Calculated properties

HfTi3Al3 in #176 / DFT-r2SCAN / reflectance (450 nm) 55 % / reflectance (550 nm) 53 % / reflectance (633 nm) 55 % / reflectance (650 nm) 55 %
LaNiIrAl5 in #44 / DFT-r2SCAN / reflectance (450 nm) 51 % / reflectance (550 nm) 54 % / reflectance (633 nm) 53 % / reflectance (650 nm) 54 %
Zr2RuGa8 in #123 / DFT-r2SCAN / reflectance (450 nm) 54 % / reflectance (550 nm) 50 % / reflectance (633 nm) 54 % / reflectance (650 nm) 54 %
Pt3AgP in #12 / DFT-r2SCAN / reflectance (450 nm) 45 % / reflectance (550 nm) 50 % / reflectance (633 nm) 53 % / reflectance (650 nm) 54 %
Sr3Au2Zn2Sb4 in #164 / r2SCAN+rVV10 / reflectance (450 nm) 46 % / reflectance (550 nm) 52 % / reflectance (633 nm) 47 % / reflectance (650 nm) 45 %
Cs2BiTe3 in #63 / r2SCAN+rVV10 / reflectance (450 nm) 35 % / reflectance (550 nm) 25 % / reflectance (633 nm) 37 % / reflectance (650 nm) 38 %
Li8AuCd3 in #8 / DFT-r2SCAN / reflectance (450 nm) 58 % / reflectance (550 nm) 69 % / reflectance (633 nm) 85 % / reflectance (650 nm) 86 %
tetradymite-type Hf2PTe2 / r2SCAN+rVV10 / reflectance (450 nm) 41 % / reflectance (550 nm) 35 % / reflectance (633 nm) 32 % / reflectance (650 nm) 31 %